DFT results

When Ag2CrS2F [P-3m1] (spins up-up-down-down) is calculated with HSE06, the net magnetic moment is 0.00 μB per atom.
We ran SevenNet-l3i5 (machine-learned potential) on Zr2Mo2CN3 [Imm2] (-0.5% uniaxial strain along [010]) and found that its energy relative to the unstrained cell is 0.285 meV/atom and its uniaxial stress, positive in tension is -1.605 GPa.